DFT results

crystal, symmetry, case, theory, remark, substitution energy [eV]
Heusler MnFe₂Si, -, "silicon-site magnesium, 1-in-8 replacement", DFT (r2SCAN), doubtful, 2.46
intermetallic PdIn, "Pm3̄m, cubic", "indium-site tantalum, 1-in-16 replacement", r²SCAN+SOC, doubtful: it includes the strain energy of another functional's geometry, 1.32
potassium actinium bismuth selenide K₂AcBiSe₄, "P2/m, monoclinic", "actinium-site barium, 1-in-4 replacement", hybrid DFT (HSE06), -, 2.65
WAl4, P1, "Bi substituting for W (11-fold site), 1 in 6", hybrid DFT (HSE06), doubtful: it includes the strain energy of another functional's geometry, 3.67